DFT results

compound & space group & case & method & result \\
\hline
orthorhombic Al$_3$N$_2$As & Cmc2$_1$, #36 & +2.25% biaxial strain in the (001) plane & r²SCAN & electron effective mass 0.34 m_0 \\
tetragonal Hf$_4$Fe$_3$Ir & P4/mmm, #123 & - & HSE12s & DOS within ~0.2 eV of E$_F$ 0.670 states/eV per atom; highest spin moment of any atom 3.396 μB \\
Y4PdAu2Zn & R-3m & +1% uniaxial strain along [11-20] & PET-OMat-S (machine-learned potential) & volume per atom 22.9 Å³/atom \\
trigonal BaRhSbO$_6$ & P$\bar{3}$1c, #163 & on the lattice of BaRhBiO6 & HSE06 & total magnetic moment per atom 0.22 Bohr magnetons per atom \\